{"compound": "V_O–F complex near the a-SiO2/a-InGaZnO4 interface, model 2", "system": "1.7 Å into the amorphous SiO2 from interface 1", "method": "HISS", "remark": "one site in one model; includes a wider rearrangement of the stack; not checked against measurements", "binding energy (positive if bound) relative to a free F atom (Fermi level at the CBM of amorphous InGaZnO4) [eV]": 6.15}